Calculated properties

Calculations on barium calcium cadmium oxide (BaCaCdO3) (space group Cmcm) with DFT (r2SCAN) yield a directionally averaged hole effective mass (harmonic mean) of 1.911 m0.